crystal & space group & system & functional & result \\
\hline
In8P7As & P3m1 & - & PBEsol & theoretical electronic band gap 0.36 eV \\
Cu$_{2}$Ag$_{2}$Zn & I4/mmm & constrained to the Pd$_{2}$Ag$_{2}$Zn lattice & HSE06 & lowest q = 0 optical phonon frequency ν$_{opt}$ (minus sign if imaginary) 72.49 1/cm \\
Al4P3As & Amm2 & - & optPBE-vdW & B$_{0}$ 78 GPa \\
CaMgGa$_{3}$ & I$\bar{4}$m2 & - & PBEsol & near-Fermi-level density of states (DOS, window half-width ≈ 0.2 eV) 0.241 states/eV per atom; G$_{VRH}$ 38.12 GPa; Young's modulus E in the Hill approximation 92.52 GPa; C$_{11}$ 93.83 GPa; C$_{12}$ 39.44 GPa; C$_{13}$ 24.11 GPa \\